DFT results

With r2SCAN+rVV10, we obtain for a 4-atom Co cluster on α-cristobalite SiO2(101) with 4.9 F per nm² (lowest heaped or upright form) a shortest Co-Co distance within the cluster of 2.26 Å, a shortest distance to a surface O atom of 1.99 Å, a net Bader charge on the cluster of 0.92 e, a net Hirshfeld spin moment on the cluster of 7.8 μB and an adhesion energy against the free cluster frozen in this shape (positive if bound) of 1.47 eV.